| compound | symmetry | theory | magnitude of the valence-band-edge exchange splitting [eV] | separation of the spin-resolved conduction band edges E_c↑ and E_c↓ [eV] | quasiparticle weight at the valence band maximum | renormalisation factor Z at the conduction-band minimum |
|---|---|---|---|---|---|---|
| Na2CuF4 (sodium copper fluoride) | P21/c | GW (G0W0 from r2SCAN) | 0.55 | 1.47 | 0.73 | 0.72 |
| TiRu7O16 | Immm | GW (G0W0 from HSE06) | 0.00 | 0.08 | 0.74 | 0.75 |